First-principles data

a t-HfO2 (101) slab in vacuum (P42/nmc, 6 cation layers) (indexed on a 3.6 × 3.6 × 5.2 Å cell, with 2 H2O taken up on each face, doped with 1 Ti for Hf per 45 Å² cell, dopants in the second cation layer at the face with the lower vacuum level before doping) was studied in r2SCAN+rVV10 (remark: this method missed its lab check; the doped film is only metastable), where its E_segr relative to Ti in the middle of the slab (negative means segregation is preferred) equals -0.149 eV per Ti.